Relaxed structures from a DFT study of perovskite BaTiO3 with 1 In for Ti and 1 Ta for Ti in 8 formula units; lowest arrangement found, stress-free

They can include metastable forms, forms that only their symmetry keeps from distorting, and reference structures, such as a clean host or a free molecule. Many lattices were held, and may come from another functional. Learned potentials proposed many of the starting structures, and made any amorphous part.

A crystal, started in the perovskite structure (8 Ba, 1 In, 24 O, 1 Ta and 6 Ti atoms), loosely relaxed in PBEsol with the lattice free:
40
Lattice="8.0139 -0.0007 -0.0013 -0.0006 8.1627 0.0119 -0.0013 0.012 8.0281" pbc="T T T"
Ba 0.005 0.002 0.036
Ba 4.051 0.01 0.031
Ba 4.042 4.149 0.044
Ba 8 4.151 0.043
O 1.992 6.073 0.12
O 0.07 1.999 1.982
O 4.078 1.999 1.979
Ti 1.946 2.139 2.024
O 2.031 3.954 2.001
O 6.03 3.987 1.985
O 4.016 6.105 1.991
O 7.971 6.103 1.99
Ti 2.088 6.265 2.008
O 2.035 8.119 2.009
O 6.033 8.1 1.989
Ti 5.953 2.132 2.083
Ti 6.077 6.24 2.067
O 6.047 2.002 3.948
O 1.992 6.074 3.882
O 6.012 6.108 3.941
Ba 4.056 0.009 4.002
Ba 8.011 0.005 3.998
O 2.04 2.015 3.993
Ba 4.046 4.157 4.001
Ba 7.99 4.153 3.998
O 2.025 0.085 6.005
O 0.021 2.017 5.995
Ta 2.022 2.042 6.028
O 4.039 2.017 5.995
O 2.024 3.976 6.009
O 6.028 3.96 6.004
In 2.013 6.12 6.019
O 4.141 6.079 5.987
O 7.897 6.076 5.988
O 6.027 8.126 6.013
Ti 6.028 2.145 6.104
Ti 6.021 6.27 6.103
O 2.04 2.021 8.016
O 6.047 2.01 7.968
O 6.011 6.115 8.009

A crystal, started in the perovskite structure (Ba8InTaTi6O24), loosely relaxed in PBEsol with the lattice free:
{"group": "Cm", "cell": {"a": 11.401, "b": 11.377, "c": 8.072, "beta": 90.11}, "sites": [["Ba", "2a", 0.0054, 0.5, 0.4928], ["Ba", "2a", 0.0057, 0.5, 0.0005], ["Ba", "2a", 0.4992, 0.5, 0.4943], ["Ba", "2a", 0.4996, 0.5, 0.9985], ["Ba", "4b", 0.2519, 0.2533, 0.4934], ["Ba", "4b", 0.2531, 0.2532, 0.9994], ["In", "2a", 0.25, 0.5, 0.7502], ["O", "2a", 0.2465, 0.5, 0.4859], ["O", "2a", 0.2466, 0.5, 0.0166], ["O", "2a", 0.2478, 0, 0.5017], ["O", "2a", 0.248, 0, 0.0003], ["O", "4b", 0.1164, 0.367, 0.7541], ["O", "4b", 0.1191, 0.3713, 0.252], ["O", "4b", 0.1208, 0.1257, 0.2518], ["O", "4b", 0.1258, 0.1239, 0.7505], ["O", "4b", 0.3681, 0.1216, 0.2518], ["O", "4b", 0.3721, 0.3758, 0.2521], ["O", "4b", 0.373, 0.1235, 0.7507], ["O", "4b", 0.3826, 0.3672, 0.7541], ["O", "4b", 0.498, 0.2501, 0.01], ["O", "4b", 0.4981, 0.25, 0.5046], ["Ta", "2a", 0.2516, 0, 0.7469], ["Ti", "2a", 0.26, 0, 0.246], ["Ti", "2a", 0.2612, 0.5, 0.2499], ["Ti", "4b", 0.0014, 0.2488, 0.7348], ["Ti", "4b", 0.0104, 0.248, 0.2377]]}

A crystal, started in the perovskite structure (Ba8InTaTi6O24), relaxed in PBEsol with the lattice free:
{"group": "Cm", "cell": {"a": 11.354, "b": 11.344, "c": 8.156, "beta": 90.22}, "sites": [["Ba", "2a", 0.0008, 0, 0.5021], ["Ba", "2a", 0.0015, 0, 0.0105], ["Ba", "2a", 0.495, 0, 0.0107], ["Ba", "2a", 0.4955, 0, 0.5033], ["Ba", "4b", 0.2473, 0.2469, 0.5025], ["Ba", "4b", 0.2475, 0.2462, 0.0104], ["In", "2a", 0.2502, 0.5, 0.2509], ["O", "2a", 0.2508, 0.5, 0.5114], ["O", "2a", 0.251, 0.5, 0.9883], ["O", "2a", 0.2523, 0, 0.9907], ["O", "2a", 0.2525, 0, 0.4944], ["O", "4b", 0.0008, 0.2494, 0.4968], ["O", "4b", 0.001, 0.2493, 0.9865], ["O", "4b", 0.1194, 0.3655, 0.2462], ["O", "4b", 0.1265, 0.3741, 0.7484], ["O", "4b", 0.1298, 0.1226, 0.7469], ["O", "4b", 0.1304, 0.1216, 0.2497], ["O", "4b", 0.377, 0.3753, 0.7484], ["O", "4b", 0.3771, 0.1252, 0.2499], ["O", "4b", 0.3795, 0.1271, 0.7471], ["O", "4b", 0.3851, 0.3687, 0.2456], ["Ta", "2a", 0.2486, 0.5, 0.7513], ["Ti", "2a", 0.2398, 0, 0.7629], ["Ti", "2a", 0.2427, 0, 0.266], ["Ti", "4b", 0.4933, 0.2458, 0.7638], ["Ti", "4b", 0.495, 0.2451, 0.2691]]}

A crystal, started in the perovskite structure (Ba8InTaTi6O24), relaxed in r2SCAN+rVV10 with the lattice free:
{"group": "Cm", "cell": {"a": 11.388, "b": 11.377, "c": 8.18, "beta": 90.22}, "sites": [["Ba", "2a", 0.0007, 0, 0.5018], ["Ba", "2a", 0.0015, 0, 0.0099], ["Ba", "2a", 0.4954, 0, 0.01], ["Ba", "2a", 0.496, 0, 0.5028], ["Ba", "4b", 0.2476, 0.2472, 0.5021], ["Ba", "4b", 0.2477, 0.2465, 0.0097], ["In", "2a", 0.2502, 0.5, 0.251], ["O", "2a", 0.2506, 0.5, 0.512], ["O", "2a", 0.2508, 0.5, 0.9882], ["O", "2a", 0.2522, 0, 0.9898], ["O", "2a", 0.2524, 0, 0.494], ["O", "4b", 0.0007, 0.2494, 0.4964], ["O", "4b", 0.0009, 0.2493, 0.9857], ["O", "4b", 0.1193, 0.3658, 0.2468], ["O", "4b", 0.1266, 0.3745, 0.7488], ["O", "4b", 0.1298, 0.1223, 0.7472], ["O", "4b", 0.1306, 0.1212, 0.2499], ["O", "4b", 0.3766, 0.3754, 0.7488], ["O", "4b", 0.3773, 0.1255, 0.2502], ["O", "4b", 0.3797, 0.1276, 0.7473], ["O", "4b", 0.3848, 0.3687, 0.2464], ["Ta", "2a", 0.2486, 0.5, 0.7515], ["Ti", "2a", 0.2395, 0, 0.7629], ["Ti", "2a", 0.2425, 0, 0.2663], ["Ti", "4b", 0.4933, 0.2457, 0.7638], ["Ti", "4b", 0.4948, 0.245, 0.2693]]}

A crystal, started in the perovskite structure (Ba8InTaTi6O24), relaxed in LDA with the lattice free:
{"group": "Cm", "cell": {"a": 11.252, "b": 11.246, "c": 8.054, "beta": 90.14}, "sites": [["Ba", "2a", 0.0016, 0, 0.5013], ["Ba", "2a", 0.0021, 0, 0.0095], ["Ba", "2a", 0.4952, 0, 0.0099], ["Ba", "2a", 0.4956, 0, 0.5021], ["Ba", "4b", 0.248, 0.2467, 0.5017], ["Ba", "4b", 0.248, 0.2462, 0.0095], ["In", "2a", 0.2501, 0.5, 0.2508], ["O", "2a", 0.2505, 0.5, 0.5106], ["O", "2a", 0.2505, 0.5, 0.9894], ["O", "2a", 0.2519, 0, 0.993], ["O", "2a", 0.2521, 0, 0.4959], ["O", "4b", 0.0007, 0.2493, 0.4983], ["O", "4b", 0.0009, 0.2493, 0.9889], ["O", "4b", 0.119, 0.366, 0.2466], ["O", "4b", 0.1258, 0.3738, 0.7487], ["O", "4b", 0.129, 0.1231, 0.7477], ["O", "4b", 0.1293, 0.1221, 0.2499], ["O", "4b", 0.3761, 0.1248, 0.25], ["O", "4b", 0.377, 0.375, 0.7487], ["O", "4b", 0.3786, 0.1266, 0.7478], ["O", "4b", 0.3844, 0.3686, 0.2462], ["Ta", "2a", 0.2492, 0.5, 0.7512], ["Ti", "2a", 0.2415, 0, 0.7612], ["Ti", "2a", 0.2444, 0, 0.2634], ["Ti", "4b", 0.4947, 0.2461, 0.7624], ["Ti", "4b", 0.4962, 0.2463, 0.2668]]}
